Computed values

formula; case; functional; minimum Ta–Cl bond length [angstrom]; longest Ta-Cl bond distance [angstrom]; Ta–F bond length to the surface [angstrom]; vertical distance above the highest heavy atom of the adsorbate-free surface [angstrom]
β-Si3N4(0001) with 6.0 F and 6.0 NH per nm²; Ta atom (bonded to 5 Cl, and to F of the surface) of intact adsorbed TaCl5, adsorption density 0.67 nm⁻²; r2SCAN+rVV10; 2.24; 2.34; 2.39; 2.4